Computed values

Calculations on the MgAs2O6 (11-20) surface (#162) (film 4.8 angstroms in thickness) with hybrid DFT (HSE06) yield an ionization potential (IP) of 8.94 eV.

Calculations on the Pt4Cu (100) surface (#87) (film 9.1 angstroms in thickness) with hybrid DFT (HSE06) yield a density of states within about 0.2 eV of the Fermi energy of 0.850 states/eV per atom.